Calculated properties

## (010)-oriented CdHg4ZnS6 surface in Cm, #8, 12.2 Å film
HSE06 results
mean distance to the nearest neighbour: 2.441 Å
distance between the film's outermost nuclei: 10.75 Å
shortest distance between two atoms: 2.328 Å

## (001)-oriented MgIn8 surface in I4/mmm, #139, 7.3 Å film
r2SCAN results
mean distance to the nearest neighbour: 3.151 Å
distance between the film's outermost nuclei: 5.024 Å
shortest distance between two atoms: 3.117 Å